DFT results

orthorhombic Pb2CaTe3 (Immm, no. 71), under uniaxial strain of +1% in the [010] direction
functional: DFT-PBEsol
me*: 0.15 m_0

Rb2AuI3Br2 (P-1)
functional: DFT (r2SCAN)
remark: doubtful
me*: 0.12 m_0

cubic Ba2AlNbO6 (barium aluminum niobate) (Fm-3m, no. 225)
functional: vdW-DF2
remark: doubtful
me*: 1.38 m_0

orthorhombic Rb2KCs3O6 (Imm2, no. 44), under biaxial strain of +2.4% in the (001) plane, other dimensions fixed
functional: DFT-PBEsol
me*: 0.62 m_0

Au2ZnGeS4 (Pmn21)
functional: hybrid DFT (HSE06)
me*: 0.39 m_0

monoclinic CH7P7O4 (Pc, no. 7), under biaxial strain of +2% in the (100) plane, other dimensions fixed
functional: HSE06+D3
me*: 2.52 m_0

BAl3P2As2 (Cmm2)
functional: MS1
me*: 0.25 m_0

orthorhombic Hg2Pb3S4Te (Imm2, no. 44), same cell size and shape as Cd3Hg2S4Te
functional: DFT-PBEsol
remark: doubtful
me*: 0.38 m_0

orthorhombic ScOF (scandium oxyfluoride) (Pmmn, no. 59)
functional: MVS
remark: doubtful
me*: 1.83 m_0

monoclinic Mg2SnO4 (magnesium orthostannate) (C2/m, no. 12), under uniaxial strain of -0.75% in the [100] direction
functional: DFT-PBEsol
me*: 0.29 m_0

triclinic C3H6N8 (P-1, no. 2), at 1 GPa
functional: r²SCAN+D3(BJ)
remark: doubtful
me*: 4.27 m_0

monoclinic TaLuN2O (P21/c, no. 14)
functional: DFT-PBEsol
me*: 0.71 m_0

anti-La2O3-type magnesium nitride, -1.5% (11-20) biaxial strain
functional: mBJ
me*: 0.27 m_0

rhombohedral SnTiHfS6 (R-3, no. 148), R-3 site ordering, fraction of unlike pairs = 100%
functional: rev-vdW-DF2
remark: doubtful: the gap is so narrow that the bands may be inverted
me*: 0.86 m_0

monoclinic PbF4 (lead tetrafluoride) (C2/c, no. 15)
functional: DFT (r2SCAN)
me*: 0.47 m_0

cubic Kr (krypton) (Fm-3m, no. 225), at 2 GPa
functional: MS0
me*: 0.43 m_0
measured: Kr (solid, Fm-3m) at ambient pressure: electron mass = 0.5 m_e (from Wannier series of methyl iodide impurity, impurity absorption spectra)

triclinic C10H14O4Pt (P-1, no. 2)
functional: DFT (LDA)
remark: doubtful
me*: 2.47 m_0

ScIn2YN4 (Pmm2)
functional: DFT (r2SCAN)
me*: 0.25 m_0

orthorhombic CBr4N2S3 (Pna21, no. 33), at 3 GPa
functional: HSE06+D3(BJ)
me*: 3.18 m_0

triclinic C4H12I6O4Ta2 (P-1, no. 2)
functional: rVV10
remark: doubtful
me*: 4.53 m_0

orthorhombic AuCs2As (Cmcm, no. 63)
functional: SG4
me*: 0.38 m_0

monoclinic CsTaCl6 (cesium hexachlorotantalate) (C2/m, no. 12)
functional: vdW-DF-C09
remark: doubtful: it relaxed to a cell whose proportions differ from the given one's by over 8%
me*: 1.20 m_0

N-niobium(V) oxide, -2.4% (001) biaxial strain
functional: DFT-PBEsol
remark: doubtful: the cell isn't fully relaxed
me*: 0.72 m_0
measured: unstrained Nb2O5 (phase not stated): electron mass = 3 m_e (density-of-states)

triclinic ordered Hf0.25Zr0.75O2 (P1, no. 1), +1.5% (001) biaxial strain
functional: r²SCAN+rVV10
remark: doubtful
me*: 1.86 m_0